{"compound": "low-cristobalite SiO2(101) (single-silanol coverage: 4.9 nm⁻²)", "system": "band of the symmetric Si-C stretch of CH3 bonded to Si (mixed with the symmetric Si-O stretch of O bonded to two Si; one mode per cell) at the reacting site before the step O-SiMe3* + Si2Cl6 → O-Si(SiCl3)Cl2* + SiMe3Cl (earlier: SiMe3(NMe2) binds at O-H and loses NMe2 as HNMe2; SiCl3 = trichlorosilyl), 1.6 nm² cell", "method": "r2SCAN+rVV10", "mean length of the bonds involved in the stretch [angstrom]": 1.860, "Cartesian interatomic force constant along the bond [eV/Å²]": 15.3}
{"compound": "Cl-covered Ge(111)", "system": "reaction GeCl2(g) + Cl* → GeCl3* (insertion in a surface bond) at a surface Ge atom, 1.25 nm² cell", "method": "RPBE//r2SCAN+rVV10", "remark": "not checked against measurements", "adsorption energy before reaction (negative if bound) [eV]": 0.16, "product energy referenced to the separated reactants [eV]": 0.98}
{"compound": "amorphous phase of In-Ga-Zn-O with 1:3:6 cation stoichiometry", "system": "O atom (bonded to 1 Ga and 3 Zn; 3.64 Å from the defect) at an O vacancy holding one H (charge +1; as H on metal; the missing O was bonded to 1 Ga and 3 Zn; nearest metals Ga at 1.8 Å, Zn at 2.0 Å, Zn at 2.3 Å, Zn at 2.8 Å and Ga at 3.4 Å)", "method": "HSE06 on r2SCAN geometries", "remark": "such values missed their lab check; a learned potential made the glass; the sign means little, as η is near 1", "¹⁷O quadrupole coupling constant (C_Q) [MHz]": -2.12}
{"compound": "bare ZrN(100)", "system": "ordered monolayer of the phosphonic acid C4H11O3P (R-PO(OH)2 → RPO3H* + ½ H2, R = butyl)", "method": "optB88-vdW on rev-vdW-DF2 geometries", "remark": "this kind of calculation missed its lab check", "SAM packing density with the lowest energy per adsorbate (3.18 vs 3.82 vs 4.77) [molecules/nm²]": 4.77}
{"compound": "the reaction Rh(cod)(Cp)* → Rh(cyclo[CCHCHCHCH])(cod)* + H* on Rh(211) precovered with 11.2 H per nm²", "system": "1.78 nm² cell, cod: 1,5-cyclooctadiene", "method": "rev-vdW-DF2", "remark": "this method missed its lab check on clean surfaces' barriers; an adsorbate's ring lies on the surface, and has nearly left its metal", "intrinsic activation energy of the surface step, from the adsorbed reactant [eV]": 1.15}
{"compound": "fcc Ir Σ3(112)[1-10] symmetric tilt GB with N solute", "system": "interstitial, 1.38 solute atoms per nm²", "method": "r2SCAN + Landauer transport", "remark": "this method missed its lab check on pure metals' clean boundaries; may not be converged", "change in specific resistance relative to the clean grain boundary [fΩ m²]": -0.064, "ASR (area-specific resistance) [fΩ m²]": 0.511, "electron reflection coefficient R (mean) [%]": 50.5, "G/A (Landauer) [×10¹⁵ S/m²]": 0.9872}
{"compound": "rutile tin(IV) oxide", "system": "substitutional Ta impurity at the Sn site next to a vacant Sn site, charge -2, spin 1/2, about C1 symmetry, nucleus: Sn with 6 O at 2.05 to 2.08 Å, 3.98 Å from the atom with the most spin", "method": "r2SCAN on HSE06 geometries", "net unpaired spin inside the atomic Voronoi polyhedron [electrons]": -0.001}
{"compound": "3C-SiC", "space_group": "F-43m", "system": "Co on C's site, charge +2, 1 unpaired electron, Co relaxed off the site, like an interstitial beside a vacancy, no free-carrier scattering, 1e20 defects/cm³, 300 K, relaxation-time approximation", "method": "PBEsol (partly with r2SCAN force constants) + T-matrix and Boltzmann transport", "remark": "the same calculation in r2SCAN missed its lab check on dopants that give free carriers; the defect's scattering is probably a little low; leaves out scattering by the defect's spin or reorientation; may not be converged in the phonon mesh; from a small supercell, whose images affect the defect strongly; the force constants are rough; sensitive to a small gap between the defect's levels", "50% accumulation frequency of the lattice thermal conductivity [THz]": 1.8, "phonon mean free path Λ corresponding to a normalized cumulative thermal conductivity of 50% [nm]": 3000}
{"compound": "θ-aluminium oxide", "system": "substitutional Hf impurity at the Al site next to a substitutional Si impurity at the Al site, charge -1, spin 1/2, on the Al site with 4 O at a mean 1.77 Å and the Al site with 6 O at a mean 1.93 Å, about Cs symmetry, nucleus: Al with 4 O at 1.76 to 1.81 Å, 2.98 Å from the atom with the most spin, mean of 2 alike", "method": "DD-PBE0 on HSE06 geometries", "remark": "the isotropic part lacks core polarization", "²⁷Al Fermi contact coupling A_iso [MHz]": 62.5, "²⁷Al dipolar hyperfine coupling b (A_∥ = a_iso + 2b) [MHz]": 11.3}
{"compound": "reaction Ru(cod)(CO)3* → Ru(cyclo[CCH2CH2CHCHCH2CH2CH])(CO)3* + H* on Ru(0001)", "system": "cod: 1,5-cyclooctadiene", "method": "harmonic transition-state theory on RPBE//rev-vdW-DF2", "remark": "a ligand is bound by another atom than usual; an adsorbate's ring lies on the surface, and has nearly left its metal", "lg(k_rev/s⁻¹) at 300 °C, site-normalised, unit coverages": 6.0}
{"compound": "Zr_Zn-doped Zn2SnO4 (P4122) at 3.12% Zn-site occupancy, 7.7×10²⁰ cm⁻³", "system": "periodic array of neutral dopants, site beside 6 O, at the undoped r2SCAN lattice, site symmetry 2, no spin-orbit coupling", "method": "r²SCAN", "remark": "not checked against measurements; another form is close in energy, and other methods may prefer it", "Fermi energy measured from the bottom of the conduction band [eV]": 1.362}
{"compound": "zero-bias MIM junction of FE Hf0.5Zr0.5O2(001) (Pca2_1) with Mo(110) on both sides", "system": "8 cation planes thick, ordered alloy, bcc Mo strained to fit the film, abrupt single-domain model, polarization counted from cubic fluorite, with W in place of all the outermost cations and 1 O added for each outermost cation at its top interface", "method": "RPBE on r2SCAN+rVV10 geometries", "remark": "not checked against measurements; such voltages were far off in lab checks, mostly with the wrong sign", "V_built-in (top-electrode minus bottom-electrode electron barrier, zero electric displacement) [V]": 0.49}
{"compound": "Si0.5Ge0.5(100) p(2×2), clean, with buckled (asymmetric) dimers", "system": "etch step CH3F(g) → CH3 (on 1 Ge) + F (on 1 Si) (CH3F breaking its C-F bond), 1.22 nm² cell", "method": "HSE06-D3(BJ)//r2SCAN+rVV10", "remark": "not checked against measurements; one random arrangement of the alloy", "E_a (from the adsorbed state) [eV]": 0.33, "relative TS energy (separated reactants = 0) [eV]": -0.01, "backward barrier [eV]": 3.00, "largest energy rise from any state to a later one on the reaction profile (overall barrier) [eV]": 0.33}
{"compound": "second transition state in the aqueous cleavage of the Si-O bond of Si(OH)2-O in the ring Si(OH)2O(SiH2O)2 (a cluster model of strained SiO2) by HO2⁻ (keeping its O-O bond)", "system": "3 further explicit waters, etchant at 1 mol/L, associative path; at this point: Si-O breaks", "method": "ωB97M-V/SMD//B3LYP-D4", "Si-O Wiberg bond order (bond to the leaving group)": 0.23, "central Si atomic charge (IAO) [e]": 1.89, "charge of the departing O atom in the intrinsic atomic orbital basis [e]": -1.06}
{"compound": "a-InGaZnO4 with 6.9 surface OH sites per nm²", "system": "band of the bend of OH bonded to Ga (the higher in wavenumber of 2 such; one mode per cell) at the reacting site before the step O-H* + TiCl4 → O-TiCl3* + HCl, 1.2 nm² cell", "method": "GGA-PBEsol", "remark": "such values missed their lab check in r2SCAN+rVV10; one small patch, and a learned potential made the glass", "harmonic vibrational wavenumber ν̃ [cm⁻¹]": 1018}
{"compound": "YAl3N4", "space_group": "Cm", "system": "Li on Al's site, an ordered alloy, on the 2a site with 4 N neighbours at a mean 1.95 Å", "method": "r²SCAN", "QTAIM charge of the Li atom with the defect in the 0 charge state [e]": 0.87, "QTAIM charge of the Li atom with the defect in the -2 charge state [e]": 0.88}
{"compound": "aqueous HF2⁻ attack on the Si-H bond of Si(SiH3)(OH)2-H, a cluster model of silicon, in the presence of NH4⁺", "system": "3 further explicit waters, etchant at 1 mol/L, its parts already together, associative path", "method": "LC-ωPBE-D3(BJ)/SMD//B3LYP-D4", "remark": "this method missed its lab check", "effective activation Gibbs energy at 25 °C (maximum rise above the lowest preceding minimum, reactants included) [kJ/mol]": 70.0, "log10 of the per-bond transition state theory rate in s⁻¹ at 25 °C with 1 M preformed etchant complex": 0.5}
{"compound": "AlN in the layered hexagonal phase constrained flat, with anion-site O at 6.25% and compensating cation vacancies at 2.08% of cation sites", "system": "clamped to the wurtzite phase's (0001) plane at -1% biaxial strain, Al47N45O3 cell", "method": "HSE06 on r2SCAN+rVV10 geometries", "remark": "not checked against measurements", "energy referenced to the wurtzite film [meV per formula unit]": 479.5}
{"compound": "monoclinic ZrO2", "space_group": "P21/c", "system": "Cl on O's site next to N on O's site, charge +1, spin 1/2, on the O site with 3 Zr at a mean 2.09 Å and the O site with 3 Zr at a mean 2.09 Å, about C1 symmetry, nucleus: O with 3 Zr at 2.04 to 2.22 Å, 2.77 Å from the atom with the most spin", "method": "HSE06", "remark": "this charge is never the stable one", "spin-up minus spin-down p occupation in the atom's PAW sphere [electrons]": 0.026}
{"compound": "Ga2O3 (amorphous)", "system": "O atom (bonded to 3 Ga; 2.64 Å from the defect) at an O vacancy holding one H (charge -1; as H on metal; the missing O was bonded to 3 Ga; nearest metals Ga at 1.5 Å, Ga at 1.7 Å, Ga at 2.0 Å, Ga at 3.1 Å and Ga at 3.3 Å)", "method": "HSE06 on r2SCAN geometries", "remark": "such values missed their lab check; a learned potential made the glass; metals trap two of the electrons", "¹⁷O quadrupole coupling constant (C_Q) [MHz]": 4.79}
{"compound": "amorphous Ga-Zn oxide (Ga:Zn = 5:1)", "system": "Ga atom (bonded to 4 O; 3.47 Å from the defect) at interstitial H (charge -1; as a hydroxyl; nearest metals Ga at 2.5 Å, Ga at 2.8 Å, Ga at 2.8 Å, Ga at 2.8 Å and Zn at 3.2 Å)", "method": "r²SCAN", "remark": "not checked against measurements; a learned potential made the glass; metals trap two of the electrons; without the cell's charged background, about 0.2 eV higher per unit of positive charge; with the core hole its sign may differ", "initial-state Ga 1s core-level shift (CLS) from the mean Ga binding energy in the defect-free film [eV]": 0.32, "initial-state contribution to the Ga 1s binding energy shift, referenced to the same atom with no defect present [eV]": 0.14}
{"compound": "Mn in place of Ti at the coincidence-lattice heterointerface of C54 TiSi2(001) and Ta-terminated WC-type TaN(0001)", "system": "one solute atom per 1.38 nm², matched at 7:19 surface cells, rotated by 4.2°, TaN strained by -1.2% and -1.8%, with a the shortest axis and c the longest", "method": "RPBE", "remark": "the same calculation in r2SCAN missed its lab check; an idealized interface, with no sites tried inside the TaN; the conductor would break within itself first", "Rice-Wang change in work of separation per solute atom, solute on the TiSi2 fracture surface (negative if embrittling) [eV]": -0.29}
{"compound": "Ta-site La in amorphous Ru37Ta37N26", "system": "mean over sites", "method": "PBEsol on r2SCAN geometries", "remark": "not checked against measurements; a learned potential made the glass; only 2 sites gave a value", "substitution energy with bulk La and bulk Ta as reference states [eV]": 0.94}
{"compound": "tetragonal GaAlSb2", "space_group": "P-4m2, no. 115", "system": "substitutional As impurity at the Sb site, an ordered alloy", "method": "DD-RSH-CAM", "only stable charge state [e]": 0.00}